{"formula": "hexagonal GeO2", "case": "Mg-on-Ge substitution", "xc": "HSE06", "classical energy barrier to non-radiative electron capture by the defect in charge state -1 [eV]": 0.48, "peak emission energy Eem for electron capture at charge -1 (if radiative) [eV]": 1.54}